| crystal | space group | system | theory | remark | κ$_L$ reduction at room temperature [%] | increase in thermal resistivity at room temperature [m K/kW] |
|---|---|---|---|---|---|---|
| zinc blende AlP | F$\bar{4}$3m | Mg interstitial, charge +2, no free-carrier scattering, 1e20 defects/cm³ | r2SCAN + T-matrix and Boltzmann transport | this method missed its lab check on dopants that give free carriers; the defect's scattering is probably a little low | 40 | 6.4 |
| β-SiC | - | C-site Mg, charge +1, 1 unpaired electron, Mg relaxed off the site, like an interstitial beside a vacancy, no free-carrier scattering, 1e20 defects/cm³ | HSE06 (partly with r2SCAN force constants) + T-matrix and Boltzmann transport | the same calculation in r2SCAN missed its lab check on dopants that give free carriers; the defect's scattering is probably a little low; leaves out scattering by the defect's spin or reorientation; may not be converged in the phonon mesh; rough, as its electronic state depends on the k-points | 71 | 4.5 |
| cubic BAs | F$\bar{4}$3m | W interstitial, neutral, 1e20 defects/cm³ | PBEsol (partly with r2SCAN force constants) + T-matrix and Boltzmann transport | the same calculation in r2SCAN missed its lab check; from a small supercell, whose images affect the defect strongly; the force constants are rough | 94 | 13 |
| alpha-Ga$_2$O$_3$ | - | Al interstitial, charge +3, no free-carrier scattering, 1e20 defects/cm³, averaged over directions | r2SCAN + T-matrix and Boltzmann transport | this method missed its lab check on dopants that give free carriers; the defect's scattering is probably a little low | 26 | 21 |
| tetragonal rutile SnO$_2$ | - | O-site As, charge +3, As relaxed off the site, like an interstitial beside a vacancy, no free-carrier scattering, 1e20 defects/cm³, averaged over directions | r2SCAN + T-matrix and Boltzmann transport | this method missed its lab check on dopants that give free carriers; the defect's scattering is probably a little low | 55 | 26 |
| alpha-Al2O3 | R-3c | Bi on Al's site, charge +2, no free-carrier scattering, 1e20 defects/cm³, averaged over directions | r2SCAN + T-matrix and Boltzmann transport | this method missed its lab check on dopants that give free carriers; the defect's scattering is probably a little low; may not be converged in the phonon mesh | 37 | 15 |
| ZnO | - | Fe interstitial, charge +2, 4 unpaired electrons, no free-carrier scattering, 1e20 defects/cm³, averaged over directions | r2SCAN + T-matrix and Boltzmann transport | this method missed its lab check on dopants that give free carriers; the defect's scattering is probably a little low; leaves out scattering by the defect's spin or reorientation | 45 | 17 |
| c-In$_2$O$_3$ | - | In-site Au, S6-symmetric In site, neutral, 1e20 defects/cm³ | PBEsol (partly with r2SCAN force constants) + T-matrix and Boltzmann transport | the same calculation in r2SCAN missed its lab check | 12 | 11 |
| GaN | - | Ga-site Co, charge +2, no free-carrier scattering, 1e20 defects/cm³, averaged over directions | r2SCAN + T-matrix and Boltzmann transport | this method missed its lab check on dopants that give free carriers; the defect's scattering is probably a little low; the change in the bonds probably reaches beyond the atoms calculated | 33 | 2.1 |
| InN | - | In-site Mo, charge +3, no free-carrier scattering, 1e20 defects/cm³, averaged over directions | PBEsol (partly with r2SCAN force constants) + T-matrix and Boltzmann transport | the same calculation in r2SCAN missed its lab check on dopants that give free carriers; the defect's scattering is probably a little low; the change in the bonds probably reaches beyond the atoms calculated; from a small supercell, whose images affect the defect strongly; the host's gap nearly or wholly closes in this functional | 55 | 11 |
| zinc-blende GeSi | F-43m | Fe on Si's site, ordered model, charge -2, 4 unpaired electrons, no free-carrier scattering, 1e20 defects/cm³ | r2SCAN + T-matrix and Boltzmann transport | this method missed its lab check on dopants that give free carriers; leaves out scattering by the defect's spin or reorientation; the real, disordered material conducts heat much less well | 63 | 13 |
| C | Fd$\bar{3}$m | Fe interstitial, charge +2, no free-carrier scattering, 1e20 defects/cm³ | r2SCAN + T-matrix and Boltzmann transport | this method missed its lab check on dopants that give free carriers | 85 | 2.5 |
| ZnInGaO$_4$ | R3m | In-site Pb, ordered model, charge +1, no free-carrier scattering, 1e20 defects/cm³, averaged over directions | PBEsol (partly with r2SCAN force constants) + T-matrix and Boltzmann transport | the same calculation in r2SCAN missed its lab check on dopants that give free carriers; the defect's scattering is probably a little low; the real, disordered material conducts heat much less well; probably a little high, from the phonon mesh | 12 | 5.9 |
| AlN | - | Al-site Pd, charge -3, no free-carrier scattering, 1e20 defects/cm³, averaged over directions | HSE06 (partly with r2SCAN force constants) + T-matrix and Boltzmann transport | the same calculation in r2SCAN missed its lab check on dopants that give free carriers; the defect's scattering is probably a little low; from a small supercell, whose images affect the defect strongly; rough, as an atom is too loosely held to be harmonic | 71 | 7.2 |
| MgO | Fm-3m | Re on Mg's site, charge -1, no free-carrier scattering, 1e20 defects/cm³ | HSE06 (partly with r2SCAN force constants) + T-matrix and Boltzmann transport | the same calculation in r2SCAN missed its lab check on dopants that give free carriers; the defect's scattering is probably a little low | 39 | 12 |